Crystal & Symmetry & Functional & Remark & Energy of mixing ΔE_mix (reference states: RbLiCdO2 and KLiCdO2, both in space group P3m1) [meV atom⁻¹] \\
\hline
KRbLi2Cd2O4 & Cm & hybrid DFT (HSE06) & doubtful: it includes the strain energy of another functional's geometry & 3.946 \\